Simulation summary

Crystal	Space group	System	Functional	Volume [Å³ per atom]
trigonal AlB₃P₂As₂	P3m1, trigonal	biaxially strained by -1% in the (0001) plane	DFT-LDA	14
tetragonal ordered AlAs₀.₅Sb₀.₅	P4̄m2, tetragonal	-	GGA-PBEsol	26
cubic BaRuIn₃	Pm3̄m, cubic	-	HSE	28
K2NaLiSSe	Pmm2	-	r2SCAN+SOC	25
FePt2Ni	P4/mmm	-2.25% uniaxial strain along [001]	HSEsol	13
tetragonal ordered Zr₀.₅Hf₀.₅Ru	P4/mmm, tetragonal	-	GGA-PBEsol	17
rhombohedral BaIr₂Cu	R3m, rhombohedral	biaxially strained by -1.2% in the (0001) plane	PET-OMat-S (machine-learned potential)	23
cubic W₃Co	Pm3̄n, cubic	-	MS1	15